- amorphous indium zinc oxide with an atomic In:Zn ratio of 1:1, O atom (neighbours Zn at 2.07 Å (which has 4 O), In at 2.13 Å (5 O), In at 2.14 Å (5 O), In at 2.14 Å (5 O); 2.26 Å from the defect) at an O vacancy (charge +2; the missing O was bonded to 4 In; nearest metals In at 2.3 Å, In at 2.3 Å, In at 2.3 Å, In at 2.5 Å and In at 3.3 Å): r2SCAN meta-GGA (remark: not checked against measurements; a learned potential made the glass; the structure isn't a minimum in HSE06; includes a lasting rearrangement of the glass; without the cell's charged background, about 0.2 eV higher per unit of positive charge; with the core hole its sign may differ) initial-state O 1s binding energy relative to the average for oxygen in the defect-free film 0.53 eV, ΔEB(O 1s, initial state) with respect to the same site in the defect-free cell 1.04 eV
- amorphous indium gallium zinc oxide with an atomic ratio of In:Ga:Zn = 3:1:1, O atom (bonded to 1 In, 1 Ga and 2 Zn; 2.92 Å from the defect) at an O vacancy holding two H (charge +2; as one H on metal and a hydroxyl; the missing O was bonded to 3 In; nearest metals In at 1.8 Å, In at 2.5 Å, In at 2.7 Å, Zn at 3.3 Å and In at 3.5 Å): r2SCAN meta-GGA (remark: not checked against measurements; a learned potential made the glass; without the cell's charged background, about 0.2 eV higher per unit of positive charge; with the core hole its sign may differ) initial-state O 1s binding energy relative to the average for oxygen in the defect-free film -0.29 eV, ΔEB(O 1s, initial state) with respect to the same site in the defect-free cell -0.07 eV
- amorphous InGaZnO4 of low density (4.75 g/cm³), O atom (bonded to 1 In, 1 Ga and 2 Zn; 3.06 Å from the defect) at an O vacancy (charge +2; the missing O was bonded to 1 In and 2 Ga; nearest metals In at 2.0 Å, Ga at 2.7 Å, Ga at 3.0 Å, Ga at 3.2 Å and Ga at 3.7 Å): r2SCAN meta-GGA (remark: not checked against measurements; a learned potential made the glass; includes a lasting rearrangement of the glass; without the cell's charged background, about 0.2 eV higher per unit of positive charge; with the core hole its sign may differ) initial-state O 1s binding energy relative to the average for oxygen in the defect-free film 0.37 eV, ΔEB(O 1s, initial state) with respect to the same site in the defect-free cell -0.16 eV
- amorphous indium zinc oxide with an atomic In:Zn ratio of 1:3, O atom (bonded to 1 In and 3 Zn; 2.81 Å from the defect) at an O vacancy (charge +2; the missing O was bonded to 4 Zn; nearest metals Zn at 2.4 Å, Zn at 2.5 Å, Zn at 2.5 Å, Zn at 2.6 Å and Zn at 2.8 Å): r2SCAN meta-GGA (remark: not checked against measurements; a learned potential made the glass; without the cell's charged background, about 0.2 eV higher per unit of positive charge; with the core hole its sign may differ) initial-state O 1s binding energy relative to the average for oxygen in the defect-free film 0.27 eV, ΔEB(O 1s, initial state) with respect to the same site in the defect-free cell 0.22 eV
- amorphous In-Ga-Zn oxide (In:Ga:Zn = 1:3:6), O atom (bonded to 3 Ga; 3.11 Å from the defect) at an O vacancy (charge +2; the missing O was bonded to 1 Ga and 2 Zn; nearest metals Zn at 1.9 Å, Ga at 2.4 Å, Zn at 2.5 Å, Ga at 2.8 Å and Zn at 3.6 Å): r2SCAN meta-GGA (remark: not checked against measurements; a learned potential made the glass; without the cell's charged background, about 0.2 eV higher per unit of positive charge; with the core hole its sign may differ) initial-state O 1s binding energy relative to the average for oxygen in the defect-free film 0.52 eV, ΔEB(O 1s, initial state) with respect to the same site in the defect-free cell -0.08 eV
- amorphous indium gallium zinc oxide with an atomic ratio of In:Ga:Zn = 4:2:3, O atom (bonded to 2 In and 1 Ga; 2.87 Å from the defect) at an O vacancy holding one H (charge +1; as H on metal; the missing O was bonded to 3 In; nearest metals In at 2.0 Å, In at 2.2 Å, In at 2.2 Å, Ga at 3.0 Å and Zn at 3.1 Å): r2SCAN meta-GGA (remark: not checked against measurements; a learned potential made the glass; without the cell's charged background, about 0.2 eV higher per unit of positive charge; with the core hole its sign may differ) initial-state O 1s binding energy relative to the average for oxygen in the defect-free film -0.32 eV, ΔEB(O 1s, initial state) with respect to the same site in the defect-free cell 0.08 eV
- amorphous indium gallium zinc oxide with an atomic ratio of In:Ga:Zn = 5:1:3, O atom (bonded to 3 In and 1 Zn; 3.56 Å from the defect) at an O vacancy (charge 0; the missing O was bonded to 2 In and 1 Zn; nearest metals In at 1.4 Å, In at 2.1 Å, Zn at 2.2 Å, In at 3.2 Å and Zn at 3.3 Å): r2SCAN meta-GGA (remark: not checked against measurements; a learned potential made the glass; with the core hole its sign may differ) initial-state O 1s binding energy relative to the average for oxygen in the defect-free film 0.02 eV, ΔEB(O 1s, initial state) with respect to the same site in the defect-free cell -0.08 eV
- amorphous gallium zinc oxide with an atomic Ga:Zn ratio of 1:2, O atom (bonded to 4 Zn; 2.68 Å from the defect) at an O vacancy holding two H (charge 0; as two H on metals; the missing O was bonded to 1 Ga and 3 Zn; nearest metals Zn at 1.6 Å, Ga at 1.9 Å, Zn at 1.9 Å, Zn at 3.0 Å and Zn at 3.2 Å): r2SCAN meta-GGA (remark: not checked against measurements; a learned potential made the glass; with the core hole its sign may differ) initial-state O 1s binding energy relative to the average for oxygen in the defect-free film -0.39 eV, ΔEB(O 1s, initial state) with respect to the same site in the defect-free cell -0.51 eV
- amorphous indium gallium zinc oxide with an atomic ratio of In:Ga:Zn = 1:2:1, O atom (neighbours Ga at 1.82 Å (which has 4 O), In at 2.09 Å (6 O), In at 2.18 Å (5 O); 2.33 Å from the defect) at interstitial H (charge -1; as H on metal; nearest metals Zn at 1.6 Å, In at 1.9 Å, Ga at 2.8 Å, In at 2.9 Å and In at 2.9 Å): r2SCAN meta-GGA (remark: not checked against measurements; a learned potential made the glass; usually not the lowest form at this charge; without the cell's charged background, about 0.2 eV higher per unit of positive charge; with the core hole its sign may differ) initial-state O 1s binding energy relative to the average for oxygen in the defect-free film -0.53 eV, ΔEB(O 1s, initial state) with respect to the same site in the defect-free cell -0.77 eV
- amorphous indium gallium zinc oxide with an atomic ratio of In:Ga:Zn = 3:1:2, O atom (bonded to 3 In and 1 Zn; 3.67 Å from the defect) at interstitial H (charge +1; as a hydroxyl; nearest metals In at 2.4 Å, In at 2.6 Å, In at 2.8 Å, In at 2.9 Å and In at 3.4 Å): r2SCAN meta-GGA (remark: not checked against measurements; a learned potential made the glass; without the cell's charged background, about 0.2 eV higher per unit of positive charge; with the core hole its sign may differ) initial-state O 1s binding energy relative to the average for oxygen in the defect-free film 0.19 eV, ΔEB(O 1s, initial state) with respect to the same site in the defect-free cell 0.04 eV
- amorphous indium gallium zinc oxide with an atomic ratio of In:Ga:Zn = 2:1:2, O atom (bonded to 3 In and 1 Zn; 3.39 Å from the defect) at an O vacancy (charge +2; the missing O was bonded to 2 In, 1 Ga and 1 Zn; nearest metals Ga at 2.1 Å, Zn at 2.4 Å, In at 2.4 Å, In at 2.6 Å and Ga at 3.2 Å): r2SCAN meta-GGA (remark: not checked against measurements; a learned potential made the glass; without the cell's charged background, about 0.2 eV higher per unit of positive charge; with the core hole its sign may differ) initial-state O 1s binding energy relative to the average for oxygen in the defect-free film 0.35 eV, ΔEB(O 1s, initial state) with respect to the same site in the defect-free cell -0.01 eV
- amorphous indium gallium zinc oxide with an atomic ratio of In:Ga:Zn = 1:3:2, O atom (bonded to 1 In, 2 Ga and 1 Zn; 3.57 Å from the defect) at interstitial H (charge -1; as H on metal; nearest metals Zn at 1.6 Å, Ga at 2.2 Å, Zn at 2.7 Å, Ga at 2.9 Å and In at 3.0 Å): r2SCAN meta-GGA (remark: not checked against measurements; a learned potential made the glass; usually not the lowest form at this charge; without the cell's charged background, about 0.2 eV higher per unit of positive charge; with the core hole its sign may differ) initial-state O 1s binding energy relative to the average for oxygen in the defect-free film -0.28 eV, ΔEB(O 1s, initial state) with respect to the same site in the defect-free cell 0.19 eV